crystal; system; functional; remark; harmonic wavenumber (intensity-weighted mean) [cm-1]
OH-terminated α-cristobalite SiO₂(101) with 4.9 single Si-OH groups per nm²; band of the symmetric C-H stretch of CH3 bonded to Si (2 modes per cell) at the reacting site after the step O-H* + SiMe3(NEt2) → O-SiMe2(NEt2)* + CH4, cell area 1.6 nm²; rev-vdW-DF2; "such values missed their lab check in r2SCAN+rVV10; the product may have lower forms"; 2939